Calculated properties

Calculations on S(N) (site 1 of 3) in Zr7C2N5 (space group P-1, no. 2) (substitution level 1/10) with r2SCAN+D3(BJ) yield a DOS near E_F (about ±0.4 eV) of 0.295 states/eV per atom. Calculations on Sr2Pt3AuGe4 (space group P-4m2, no. 115) with r2SCAN+SOC yield a DOS near E_F (about ±0.4 eV) of 0.407 states/eV per atom.